DFT results

compound; symmetry; system; theory; remark; result; measured
ferrocolumbite (ferrous niobate); -; -; HSE06; -; calculated band-gap energy 2.00 eV; band gap = 2.08 eV (columbite, Fe2+ to Nb5+ charge transfer)
CoGaS3; R3m; -; r2SCAN+rVV10; -; "volumetric mass density 4.22 g/cm3; E_hull (compound itself excluded from the hull) 70 meV atom⁻¹; crystal binding energy relative to isolated atoms 4.06 eV/atom"; -
hexagonal Hf5Sn3; P6_3/mcm; -; r2SCAN; -; K0 122 GPa; -
rhombohedral AgIrS2; R3m; -; r2SCAN; -; "volumetric mass density 8.17 g/cm3; crystal binding energy relative to isolated atoms 4.29 eV/atom"; -
LiAlP2Se6; P-31c; (0001) surface; r2SCAN; -; γ_surf 0.03 J m-2; -
KNa7; Fm-3m; (100) surface; r2SCAN; -; γ_surf 0.19 J m-2; -
orthorhombic Lu4GaTe3; Cmmm; -; PBEsol; -; enthalpy of formation -1.04 eV/atom; -
SrZnGaO; P4/nmm; -; r2SCAN; -; magnetic moment 0.00 μB per atom; -
triclinic LiZn8Be6AlS16; P1; -; r2SCAN+rVV10; -; K0 83 GPa; -
NiCuAl2; Fm-3m; -; r2SCAN; -; K0 159 GPa; -
orthorhombic V2W; Cmme; (001) face; r2SCAN; -; work function Φ 4.56 eV; -
Ca3SiO; Pm-3m; (110) surface; r2SCAN; may be polar; γ_surf 1.50 J m-2; -
tetragonal Mg2FeIr2; P4/nmm; -; r2SCAN; -; V/N 14.9 Å3/atom; -
orthorhombic CsZr28Se30; Pmm2; -; r2SCAN; the magnetic order is undecided; "site magnetic moment (max.) 0.23 μB; Js 0.00 T; abs(P(EF)) 0.00 %; energetic preference for ferromagnetism over the lowest-lying alternative ordering -4 meV per magnetic atom"; -
rhombohedral Ni3Al2Te2; R-3m; (0001) face, spin-unpolarized; PBEsol; -; work function Φ 3.89 eV; -
orthorhombic CuNi2Se6; Pnnm; -; r2SCAN; -; K0 77 GPa; -
orthorhombic MoRe2As7; Cmce; -; RPBE; -; DFT (RPBE) adsorption energy for H* -0.24 eV; -
orthorhombic ZnBeSe2; Pmn2_1; -; r2SCAN+rVV10; -; "shear modulus 38 GPa; Young's modulus 98 GPa"; -
rhombohedral carborundum (SiC); R3m; -; HSE06; -; calculated band-gap energy 2.24 eV; SiC (4H, P63mc): band gap = 3.28 eV
tetragonal PbHg3S4; I-42m; -; r2SCAN; -; enthalpy of formation -0.25 eV/atom; -
tetragonal indium monobismuthide (InBi); P4/nmm; -; LDA; -; K0 44 GPa; -
tetragonal AgMnS2; I-42d; -; r2SCAN; -; "volumetric mass density 4.36 g/cm3; E_hull (compound itself excluded from the hull) 64 meV atom⁻¹; crystal binding energy relative to isolated atoms 3.56 eV/atom; density of states at the Fermi level 0.41 per eV per atom"; -
Hf3Tl2C2; C2/m; -; r2SCAN; -; magnetic moment 0.00 μB per atom; -
trigonal Hf9C6As4; P-3m1; (0001) face; PBEsol; -; work function Φ 5.55 eV; -
triclinic Ca23TiW7PoO48; P-1; -; r2SCANh; -; enthalpy of formation -2.98 eV/atom; -
Li2ZnGeSe4; I-4; -; r2SCAN+rVV10; -; "volumetric mass density 4.23 g/cm3; E_hull (compound itself excluded from the hull) -20 meV atom⁻¹; crystal binding energy relative to isolated atoms 3.37 eV/atom"; Li2ZnGeSe4 (monoclinic, Pc): density = 4.193 g/cm³ (calculated from X-ray cell)
orthorhombic Pt3Sn2; Cmcm; -; r2SCAN; -; K0 158 GPa; -
HgCd3Cl4F4; P-3m1; -; HSE06+D3; -; calculated band-gap energy 3.62 eV; -
cubic TiFe3Co8Ge4; Pm-3m; -; r2SCAN; -; K0 207 GPa; -
tetragonal Ag5BiF8; I-4m2; -; r2SCAN; -; magnetic moment 0.00 μB per atom; -
tetragonal AcAg2Cd8Tl; I4_1/amd; -; r2SCAN; -; magnetic moment 0.00 μB per atom; -
orthorhombic Nd7B8C8TeSeS3; Aea2; -; r2SCAN+rVV10; -; "area-weighted mean surface energy from the Wulff construction 0.64 J m-2; largest {hkl} Wulff area fraction 71 %; equilibrium crystal shape (ECS) flatness 5.3; elongation of the Wulff polyhedron 1.01; sphericity Ψ of the equilibrium particle shape 0.60; energy of formation for a particle 5 nanometres in size -0.871 eV/atom"; -